Simulation summary

compound & case & theory & harmonic wavenumber ν̃ [1/cm] & harmonic frequency calculated in the 64-atom host supercell with one k-point [1/cm] & harmonic vibrational frequency with the defect's ¹¹B replaced by ¹⁰B [1/cm] \\
\hline
diamond cubic Si & S-B pair (S$_{Si}$–B$_{Si}$), charge 0, C3v symmetry, local vibrational mode: the only one, 2-fold degenerate & DFT (r2SCAN) & 705 & 716 & 733 \\